Calculated properties

Ca₂MgPt₃Zn₄ (space group P-4m2) by r2SCAN → volume 18.8 Å³/atom
Ba₂YCu₂CoO₇ (space group Pmmm) by r2SCAN+U → elastic constant (C11) 250 GPa, elastic constant (C12) 122 GPa, elastic constant (C13) 62.4 GPa, elastic constant (C22) 277 GPa, elastic constant (C23) 65.6 GPa, elastic constant (C33) 140 GPa
IrAlSi (space group Amm2) by r2SCAN → volume 14.5 Å³/atom
Nb5Pd4Au (space group P4/mmm) by r2SCAN → elastic constant (C11) 353 GPa, elastic constant (C12) 94.3 GPa, elastic constant (C13) 153 GPa, elastic constant (C33) 316 GPa, elastic constant (C44) 116 GPa, elastic constant (C66) 21.7 GPa
Zr₆Bi₂Te (space group Amm2) by r2SCAN → nearest neighbours (Zr–Te) 2.80 Å, nearest neighbours (Zr–Bi) 2.96 Å
NiPt4Ga (space group Cmmm) by r2SCAN → sizes of spin moments (with spin-orbit coupling, Ni) 0.87 μB, net spin moment (with spin-orbit coupling) 1.24 μB per formula unit
RbGeSbO₅ (space group Pna2₁) by r2SCAN + SOC → valence spin splitting 0.00 meV, conduction spin splitting 0.00 meV
C₄H₃BrClN₃ (space group P2₁/c) by r2SCAN+rVV10 → mean electron mass 3.80 m_e
PtS₂ (space group P2₁/c) by HSE06 → calculated band gap 2.40 eV; vs experimental value: PtS2 (P-3m1): band gap = 0.95 eV (layer-type structure)
Y₄Rh₂Ag (space group R-3m) by r2SCAN → unscreened plasma energy of free electrons 4.13 eV, least unscreened plasma energy over polarisations 3.97 eV, lowest plasmon 11.26 eV, plasmonic quality −ε1/ε2 at 633 nm 0.42, sunlight absorbed by an opaque piece 45 %, daylight through a 10 nm film 40 %
Sc₄MgIr₂Cu (space group R-3m) by r2SCAN → states at Fermi level with spin-orbit coupling 0.64 per eV per atom, cohesive energy with spin-orbit coupling 4.97 eV/atom
C₉H₈O₄S (space group P-1) by r2SCAN+rVV10 → gap slope with pressure -65.3 meV/GPa, calculated gap slope with log volume 0.95 eV, calculated least direct gap slope with log volume 0.96 eV, hydrostatic bulk modulus 14.5 GPa
Zr2TiS6 (space group C2/m) by r2SCAN+rVV10 → mean electron mass 0.93 m_e
Au (space group I4/mmm) by r2SCAN → energy of formation 0.01 eV/atom
LaSn (space group Cmmm) by r2SCAN → calculated band gap 0.00 eV
Tl2AgIn3F12 (space group R-3m) by HSE06 → calculated band gap 4.94 eV